First-principles data

crystal & symmetry & system & functional & remark & result \\
\hline
ruthenium monoaluminide (RuAl) & Pm$\bar{3}$m, no. 221 & substitutional Zr on the Al sublattice at an anti-phase boundary on (110), 1/2[1$\bar{1}$1] shift, after a sideways translation away from the ideal geometry & r2SCAN meta-GGA & not checked against measurements & E$_{seg}$ at the site nearest the fault plane, negative for binding -0.149 eV \\
Ni substituting for one Co atom at a depth of 0.1 Å in Co/Si-terminated CoSi(100) & - & - & r²SCAN+rVV10 on rescaled rev-vdW-DF2 geometries & the same calculation in rev-vdW-DF2 missed its lab check on pure metals; the slab may have a lower magnetic state & segregation energy E$_{seg}$ with respect to the same type of site at a depth of 4.3 Å (negative if this site is favoured) -0.40 eV \\